Simulation summary

the Ba-Ti-Ir compound BaTiIr in P4/nmm, tetragonal was studied in r²SCAN, where its reflectance at 450 nm equals 38 %, its reflectance at 550 nm equals 39 %, its reflectance at 633 nm equals 45 % and its reflectance at 650 nm equals 46 %.
Within r²SCAN, the hafnium zirconium boride HfZrB4 in Immm, orthorhombic is found to have a lightness in the CIE L*a*b* color space of 77, a redness (a*) of 0.00, a CIELAB b* of 1 and a CIE 1976 a,b chroma of 1.
Within r²SCAN, BaAgF6 in R-3m is found to have a μ_Ag of 0.46 Bohr magnetons and a μ_F of 0.08 Bohr magnetons.
Within r²SCAN, the Sc-Ag-Au-Zn compound Sc4AgAu2Zn in R-3m, rhombohedral is found to have a Sc 3d orbital occupancy per atom of 1.9, a barycentre of the filled part of the Sc 3d band referenced to the Fermi energy of -2.09 eV, an Ag 4d orbital occupancy per atom of 9.7, a barycentre of the filled part of the Ag 4d band referenced to the Fermi energy of -5.47 eV, an Au 5d orbital occupancy per atom of 9.6 and a barycentre of the filled part of the Au 5d band referenced to the Fermi energy of -5.24 eV.